Crystal & Space group & Method & Remark & Highest zone-center phonon [cm⁻¹] \\
\hline
monoclinic Tl$_2$SnZn$_2$Te$_4$ & #12 & GGA-PBEsol & without LO-TO splitting & 177 \\
tetragonal Lu$_3$O$_4$Br & #123 & r²SCAN & without LO-TO splitting & 573 \\